In the lab, unstrained Ta2O5 (phase not stated) shows a band gap of 4.2 eV (300 K).
Q: What does DSH give for orthorhombic Ta$_2$O$_5$ (tantalum(V) oxide) [Cmmm] (applied [001]–[100] shear of +3.6%)?
A: The calculated band gap is 4.67 eV.